Sr3ZnSb2O9 in P-3m1
functional: r2SCANh
volume: 12.7 Å³ per atom

TaMoNi6 in Pmm2
functional: r2SCAN
formation energy: -0.20 eV per atom

Hf2Rh in I4/mcm
functional: r2SCAN
volume: 19.4 Å³ per atom

CaIrO4 in Fdd2
functional: r2SCAN
density: 6.55 g/cm³
cohesive energy: 4.94 eV/atom